Calculated properties

acetylacetone (enol) adsorbed on fluorinated bixbyite In2O3(111), with 3.4 bridging F per nm², coverage 0.56 per nm², reacted: split into C5H7O2 (on In) and H (on O), 1 O-H bond opened by r²SCAN+rVV10 (remark: not checked against measurements; other products may be lower) → energy change on reactive adsorption of the gas-phase molecule (negative if exothermic) -1.91 eV
TiBr4 adsorbate on a clean RuAl(110) substrate, coverage 1.00 per nm², reacted: split into TiBr3 (on Al and Ru) and Br (on Ru), 1 Br-Ti bond opened by rev-vdW-DF2 (remark: the same calculation in r2SCAN+rVV10 missed its lab check; other products may be lower) → energy change on reactive adsorption of the gas-phase molecule (negative if exothermic) -3.64 eV
trisilylamine adsorbed on fluorinated β-Ga2O3(010), with 2.9 terminal F and 8.7 bridging F per nm², coverage 0.73 per nm², reacted: split into Si3NH8F (with F from the surface, on Ga) and H (on Ga), 1 Si-H bond opened by rev-vdW-DF2//r²SCAN+rVV10 (remark: not checked against measurements; the surface is metastable, as it has a lower form; other products may be lower) → energy change on reactive adsorption of the gas-phase molecule (negative if exothermic) -1.65 eV
HfCp(NMe2)3 adsorbed on bare rutile SnO2(110), coverage 0.78 per nm², reacted: split into HfC9H17N2 (on O) and C2H6N (on Sn), 1 Hf-N bond opened by RPBE-D3//r²SCAN+rVV10 (remark: not checked against measurements; depends on the slab's thickness; other products may be lower) → energy change on reactive adsorption of the gas-phase molecule (negative if exothermic) -2.47 eV
InCl3/Si(100)-p(2×2), clean surface with buckled dimers, coverage 0.85 per nm², reacted: split into In (on Si) and 3 × Cl (on Si), 3 In-Cl bonds opened by RPBE-D3//r²SCAN+rVV10 (remark: the same calculation in r2SCAN+rVV10 missed its lab check; counts from the monomer, though the vapour can be largely dimers; other products may be lower) → energy change on reactive adsorption of the gas-phase molecule (negative if exothermic) -4.35 eV
TiCl4 on the clean wurtzite ZnO(10-10) surface, coverage 0.75 per nm², reacted: split into TiCl3 (on O and Zn) and Cl (on Zn), 1 Ti-Cl bond opened by rev-vdW-DF2//r²SCAN+rVV10 (remark: not checked against measurements; other products may be lower) → energy change on reactive adsorption of the gas-phase molecule (negative if exothermic) -2.95 eV
Cl2 adsorbed on bare W(110), coverage 0.88 per nm², reacted: split into 2 × Cl (on W), 1 Cl-Cl bond opened by rev-vdW-DF2 (remark: the same calculation in r2SCAN+rVV10 missed its lab check) → energy change on reactive adsorption of the gas-phase molecule (negative if exothermic) -5.70 eV
H2S adsorbed on the clean p(2×2) Si0.5Ge0.5(100) surface with buckled dimers, coverage 0.82 per nm², reacted: split into SH (on Si) and H (on Ge), 1 S-H bond opened by rev-vdW-DF2//r²SCAN+rVV10 (remark: the same calculation in r2SCAN+rVV10 missed its lab check; one random arrangement of the alloy; other products may be lower) → energy change on reactive adsorption of the gas-phase molecule (negative if exothermic) -1.82 eV